Task: estimate the a mean-field microkinetic model on rev-vdW-DF2 (worse than guessing on published processes) result for thermal ALD of Ir on Ir(211) from IrCp(CO)2, then NH3 (doses: 10 Pa for 2 s then 100 Pa for 10 s, with 5 s purges) (remark: this model missed its lab check; every site acts as a step edge in the model; the precursor already loosens a ligand as it lands; the model has no sink for the precursor's carbon, so any that stays limits growth; no growth of Ir, with solid C favoured; that may be false, as this functional puts deposition too far uphill).
Answer: net Ir growth per cycle (100 °C) 0.15 atoms/nm²